DFT results

Hg₃Ge₁₇ (mercury germanide) (No. 227) / DFT-HSE06 / calculated E_g^dir 0.62 eV / calculated E_g^SOC 0.29 eV